compound	functional	remark	result
AlC₃Ta₂Ti₂ MAX phase	r²SCAN	-	bulk modulus K 206 GPa
Im-3m W(110) on P21/c As2S3(010)	r²SCAN+rVV10	this method failed a lab check: work of separation	work of separation W_sep 2.79 J/m2
Cmcm ZrSi2(010) on Fm-3m GeTe(100)	r²SCAN+rVV10	this method failed a lab check: work of separation	work of separation W_sep 1.84 J/m2
hexagonal GaN(101̄0) covered by tetragonal TiAl₃(112), lattice match 2	r²SCAN+rVV10 with HSE06 band edges	this method failed a lab check: a barrier's change between two metals on one substrate	n-SBH 0.878 eV; p-SBH 2.32 eV
film of hexagonal BN(0001) on cubic GaP(111)A, lattice match 3	r²SCAN+rVV10 with HSE06 band edges	-	Ev(BN) - Ev(GaP) -2.42 eV; Ec(BN) - Ec(GaP) 0.881 eV
hexagonal BeO(112̄0) covered by body-centered cubic W(110)	r²SCAN+rVV10 with HSE06 band edges	this method failed a lab check: a barrier's change between two metals on one substrate	n-SBH 4.73 eV; p-SBH 4.86 eV
cubic NaF(100) grown on tetragonal KrF₂(112)	r²SCAN+rVV10	-	work of separation W_sep 0.133 J/m2; shortest film–substrate distance 2.45 Å; interface dipole 0.0122 eV
film of t-ZrO₂(001) on rhombohedral SbI₃(101̄1), lattice match 2	r²SCAN+rVV10 with HSE06 band edges	-	Ev(ZrO₂) - Ev(SbI₃) -2.32 eV; Ec(ZrO₂) - Ec(SbI₃) 1.18 eV